{"formula": "Cr at the Σ11 (113)[1-10] symmetric tilt grain boundary in fcc Ir", "case": "substituting on the most open Ir site, one solute atom per 0.86 nm²", "xc": "r²SCAN", "remark": "this method missed its lab check", "energy of the segregated solute minus that of the solute on a substitutional site in bulk Ir [eV]": 0.13}
{"formula": "interfacial F at coincident Ir(111)/w-AlN(000-1) (N-terminated)", "case": "one solute atom per 0.77 nm², matched at 4:3 surface cells, rotated by 30°, AlN strained by 1% and 1%", "xc": "r²SCAN", "remark": "not checked against measurements; an idealized interface, with no sites tried inside the AlN", "min E_seg vs. substitutional solute in bulk Ir (E_seg < 0: segregation favored) [eV]": -3.34}